According to HSE06+D3(BJ), substitutional S on the O site near the interface of amorphous HfO2 on monolayer MoS2 (0.9 Å deep in the a-HfO2 layer measured from interface 2, bonded to 3 Hf) (remark: one site in one model; this method missed its lab check) has an isotropic 33S hyperfine parameter at the most spin-polarized atom in charge state +1 of 84.0 MHz.